Simulation summary

compound	case	method	remark	result
a-InGaZnO4 (cooling rate 270 K/ps)	Ga atom (with a share of the trapped electrons; neighbours O at 1.90, 1.95 and 1.97 Å; nearest metal In at 2.76 Å; 1.08 Å from the defect) at an O vacancy (charge 0; the missing O was bonded to 2 In and 1 Ga; nearest metals Ga at 1.1 Å, In at 2.0 Å, In at 3.0 Å, Zn at 3.2 Å and In at 3.6 Å)	HSE06 on r²SCAN geometries	such values missed their lab check; a learned potential made the glass; includes a lasting rearrangement of the glass	quadrupole interaction constant C_Q of the ⁷¹Ga nucleus -24.2 MHz; quadrupolar asymmetry parameter ηQ 0.53
low quartz (silica)	N(O)-Al(Si), charge 0, spin 1, about C1 symmetry, nucleus: O with 2 Si at 1.59 to 1.62 Å, 2.68 Å from the atom with the most spin	r²SCAN on HSE06 geometries	-	¹⁷O quadrupole coupling constant -4.96 MHz; local spin population from Voronoi analysis 0.042 electrons